DFT results

When a neutral W vacancy in WMoGeSi3 (Amm2) (36-atom cell) is calculated with PBE, the mean outward shift of the defect site's first shell of neighbours is -0.051 Å and the largest shift of a host atom is 0.168 Å. We ran PBEsol on Mn substituting for Fe (MnFe) in Co2FeSi (Fm-3m, #225) (1 in 8) (remark: doubtful) and found that its density of states within about 0.4 eV of the Fermi level is 0.724 states/eV per atom and its spin polarisation near the Fermi level is -42.51 %. We ran revPBE+D3(BJ) on ordered Mg0.5Zn0.5Se (R-3m, #166) (remark: doubtful: it includes the strain energy of another functional's geometry) and found that its energy of formation is -0.86 eV/atom. When the (100) Si2CGe surface (Pmn21, #31) (6.8 Å film) is calculated with PBEsol, the electron affinity is 4.55 eV.